Simulation summary

1. clean GaN(11-20), neutral Sc atom on Ga's site, 1.14 nm² cell: ωB97M-V//r2SCAN+rVV10 (remark: r2SCAN+rVV10 missed its lab check) segregation energy from the fifth atomic layer to the top atomic layer (negative if favourable) -0.66 eV, energy change on moving the solute from the fifth to the second atomic layer (negative if favourable) -0.11 eV, ΔE_seg from the 5th to the 3rd atomic layer (negative favours segregation) -0.03 eV, ΔE_seg from layer 5 to layer 4 (negative values favour segregation) 0.03 eV